- rhombohedral argentous oxide (R-3m): r2SCAN+D3(BJ) density 9.183 g/cm³, mean distance to the nearest neighbour 2.296 Å, lattice constant a 3.109 Å, lattice constant c 30.03 Å, mean distance from the Ag site to its 3 nearest neighbours 2.305 Å [experiment: Ag2O (cubic, Pn-3m): density 7.22 g/cm³ (298 K)]
- orthorhombic HfIrSn (Pnma): r²SCAN density 14.02 g/cm³, mean distance to the nearest neighbour 2.717 Å, lattice constant a 6.901 Å, lattice constant b 4.251 Å, lattice constant c 7.901 Å, shortest distance from Ir to another atom 2.685 Å
- tetragonal Fe7Au9 (I4/mmm): r²SCAN (remark: not the ground state) density 14.35 g/cm³, mean distance to the nearest neighbour 2.713 Å, lattice constant a 9.551 Å, lattice constant c 5.487 Å, mean distance from the Au site to its 12 nearest neighbours 2.848 Å
- monoclinic Na2SnSeTe (P21/m): r²SCAN density 3.794 g/cm³, mean distance to the nearest neighbour 2.804 Å, lattice constant a 8.500 Å, lattice constant b 4.320 Å, lattice constant c 9.134 Å, β of the conventional cell 104.3 °
- triclinic C28H24N2O4Te4 (P-1): HSE06+D3 density 2.192 g/cm³, mean distance to the nearest neighbour 1.223 Å, lattice constant a 5.085 Å, lattice constant b 11.06 Å, lattice constant c 13.80 Å, mean distance from the Te site to its 2 nearest neighbours 2.062 Å
- cubic VReFe4 (F-43m), (001)-plane biaxial strain: +2%: GGA-PBEsol density 11.04 g/cm³, mean distance to the nearest neighbour 2.407 Å, shortest distance from Re to its first shell of neighbours 2.661 Å, longest distance from Re to its first shell of neighbours 2.824 Å, strain normal to the (001) plane -1.710 %
- monoclinic AuAgC4P4 (P2/c): GGA-PBEsol density 3.458 g/cm³, mean distance to the nearest neighbour 1.711 Å, lattice constant a 6.165 Å, lattice constant b 5.112 Å, lattice constant c 14.81 Å, β of the conventional cell 101.3 °
- rhombohedral cesium monoxide (R-3m): GGA-PBEsol density 4.602 g/cm³, mean distance to the nearest neighbour 2.811 Å, lattice constant a 4.108 Å, lattice constant c 41.74 Å, mean distance from the Cs site to its 3 nearest neighbours 2.811 Å [experiment: Cs2O (hexagonal, R-3m): density 4.65 g/cm³ (298 K)]
- monoclinic Ag2HgSiSTe3 (Cm): GGA-PBEsol density 6.339 g/cm³, mean distance to the nearest neighbour 2.451 Å, lattice constant a 8.867 Å, lattice constant b 8.650 Å, lattice constant c 7.277 Å, β of the conventional cell 126.2 °
- NaTaSe3 (Pnma), at 3 GPa: GGA-PBEsol density 6.411 g/cm³, mean distance to the nearest neighbour 2.535 Å, mean distance from the Se site to its first shell of neighbours 2.710 Å
- tetragonal FeCo3 (I4/mmm): r²SCAN density 8.739 g/cm³, mean distance to the nearest neighbour 2.496 Å, lattice constant a 3.548 Å, lattice constant c 7.024 Å, mean distance from the Co site to its 12 nearest neighbours 2.500 Å
- YZn2In (Cmcm): r²SCAN density 6.882 g/cm³, mean distance to the nearest neighbour 2.701 Å, lattice constant a 4.550 Å, lattice constant b 10.70 Å, lattice constant c 6.634 Å, mean distance from the In site to its 11 nearest neighbours 3.034 Å
- trigonal In4B2P3As3 (P3m1): r²SCAN density 4.966 g/cm³, mean distance to the nearest neighbour 2.305 Å, lattice constant a 3.951 Å, lattice constant c 19.75 Å, mean distance from the B site to its 4 nearest neighbours 2.258 Å
- triclinic C34H44 (P-1), at 4.5 gigapascals: HSE06+D3 density 1.435 g/cm³, mean distance to the nearest neighbour 1.124 Å, shortest distance from H to its first shell of neighbours 1.073 Å, longest distance from H to its first shell of neighbours 1.095 Å, change in volume -18.46 %
- CsAlF4 (P4/mmm): GGA-PBEsol density 4.374 g/cm³, mean distance to the nearest neighbour 2.006 Å, lattice constant a 3.718 Å, lattice constant c 6.479 Å, mean distance from the Cs site to its 8 nearest neighbours 3.013 Å
- tetragonal Mn2Mo3Pt2Ni3 (P4/mmm): GGA-PBEsol density 12.13 g/cm³, mean distance to the nearest neighbour 2.587 Å, lattice constant a 2.670 Å, lattice constant c 18.51 Å, mean distance from the Mo site to its 12 nearest neighbours 2.670 Å